{"compound": "an extra Bi atom in hydrogenated amorphous silicon carbonitride (SiCN:H) with 39% H", "system": "charge 0, mean over cells", "method": "HSE06 on r2SCAN geometries", "remark": "not checked against measurements; the glass is a bond-switching model; charge or spin leaves the guest in some cells; an electronic state is unsure", "migration barrier over 10 Å from the lowest-energy site [eV]": 2.17}
{"compound": "an extra Cu atom in amorphous SiO2", "system": "charge +1, mean over cells", "method": "r2SCAN+rVV10 on r2SCAN geometries", "remark": "the same calculation in r2SCAN missed its lab check; a learned potential made the glass", "migration barrier over 10 Å from the lowest-energy site [eV]": 0.75}
{"compound": "single interstitial Ca atom in a-Si3N4", "system": "charge 0, mean over cells", "method": "HSE06 on r2SCAN geometries", "remark": "not checked against measurements; a learned potential made the glass; the guest binds to a flaw of the glass in some cells; an electronic state is unsure; a lower path may be missing", "migration barrier over 10 Å from the lowest-energy site [eV]": 5.11}
{"compound": "an extra Ga atom in amorphous Al2O3", "system": "charge +1, mean over cells", "method": "PBEsol on r2SCAN geometries", "remark": "not checked against measurements; a learned potential made the glass; a lower path may be missing", "migration barrier over 10 Å from the lowest-energy site [eV]": 3.58}
{"compound": "extra ruthenium atom in phosphosilicate glass with a 1:8 P-to-Si ratio", "system": "charge +1, mean over cells", "method": "DD-PBE0 on r2SCAN geometries", "remark": "not checked against measurements; the glass is a bond-switching model", "migration barrier over 10 Å from the lowest-energy site [eV]": 1.08}
{"compound": "an extra Mg atom in amorphous Zr2Al2O7", "system": "charge +2, mean over cells", "method": "DFT (r2SCAN)", "remark": "not checked against measurements; a learned potential made the glass", "migration barrier over 10 Å from the lowest-energy site [eV]": 2.63}
{"compound": "single interstitial Pb atom in a-Si3N4", "system": "charge 0, mean over cells", "method": "DFT (r2SCAN)", "remark": "not checked against measurements; a learned potential made the glass; the guest binds to a flaw of the glass in some cells; a lower path may be missing", "migration barrier over 10 Å from the lowest-energy site [eV]": 7.03}
{"compound": "isolated La atom dissolved in a-SiOC (9% C, no H)", "system": "charge +1, mean over cells", "method": "HSE06 on r2SCAN geometries", "remark": "not checked against measurements; the glass is a bond-switching model; an electronic state is unsure; a lower path may be missing; charge or spin leaves the guest in some cells", "migration barrier over 10 Å from the lowest-energy site [eV]": 3.44}